DFT results

Within r2SCAN+rVV10, ZnGaNOF6 (Pnma) is found to have a formation energy per atom of -2.1 eV/atom. YTaRu2Os2Sn2 (P-4m2) was studied in r²SCAN, where its bulk modulus K equals 208 GPa.